Simulation summary

According to GGA-PBE, orthorhombic Bi4O4TeSe in Cmmm (remark: doubtful: it includes the strain energy of another functional's geometry) has an energy relative to the composition-weighted average of Bi2O2Se and Bi2O2Te in their I4/mmm forms of 7.272 meV/atom.